Computed values

r2SCAN+rVV10 predicts that tetragonal (P42/nmc) Hf0.5Zr0.5O2 with Ca on 6.25% of the cation sites and compensating vacancies on 3.12% of the O sites (clamped to the polar phase's (111) plane at 0% biaxial strain, in its own lowest orientation, one quasi-random Hf15Zr15Ca2O62 cell) (remark: the tetragonal cell is distorted, and is tetragonal only on average) has a volume per cation of 33.66 Å3 and a (σ_xx + σ_yy)/2 with z along the plane normal, tensile positive of 1.1 GPa.
r2SCAN+rVV10 predicts that ZrO2, tetragonal, S.G. P42/nmc, 12.5% of cation sites occupied by Ce (Zr28Ce4O64 SQS supercell, one configuration, matched to the polar phase's (111) plane at 0% biaxial strain, own lowest-energy orientation) has a volume per cation of 34.50 Å3 and a (σ_xx + σ_yy)/2 with z along the plane normal, tensile positive of 0.8 GPa.
r2SCAN+rVV10 predicts that polar Pca2₁ ZrO2 containing Nd on 6.25% of cation sites together with compensating O-site vacancies on 1.56% of O sites ((001) growth plane, +2% biaxial strain, disorder represented by a single quasi-random Zr30Nd2O63 supercell) has a volume per cation of 35.44 Å3, an average polar anion displacement relative to the fluorite structure of 0.247 angstrom and a (σ_xx + σ_yy)/2 with z along the plane normal, tensile positive of 7.4 GPa.
r2SCAN+rVV10 gives polar o-HfO2 co-doped on the cation sublattice with Gd (6.25%) and Ta (6.25%) (unstressed, one Hf28Gd2Ta2O64 SQS, +P to −P along the lowest unconstrained path located, 32 f.u. switched) (remark: 4f levels left out) a V/N_cation at the transition state of 33.16 Å3 and a computed E_gap (at the transition state) of 4.16 eV.
r2SCAN+rVV10 predicts that Sc-doped Pbcn Hf0.5Zr0.5O2 (6.25 cat.% Sc) with compensating O vacancies on 1.56% of O sites (fully relaxed, single Hf15Zr15Sc2O63 SQS) has a volume per cation of 36.46 Å3.
r2SCAN+rVV10 predicts that AlN (wurtzite), Sc content 8.33% of cation sites ((0001) growth plane, -2% biaxial strain, disorder represented by a single quasi-random Al44Sc4N48 supercell) has a volume per cation of 20.75 Å3, a c/a ratio of 1.642, an average internal structural parameter u of 0.3777 and a (σ_xx + σ_yy)/2 with z along the plane normal, tensile positive of -9.5 GPa.
r2SCAN+rVV10 predicts that rock salt ZnO with Mg on 25% of the cation sites (stress-free, one quasi-random Zn36Mg12O48 cell) has a volume per cation of 19.06 Å3.
r2SCAN+rVV10 gives tetragonal (P42/nmc) ZrO2 with Ce on 25% of the cation sites (stress-free, one quasi-random Zr24Ce8O64 cell) a volume per cation of 35.22 Å3.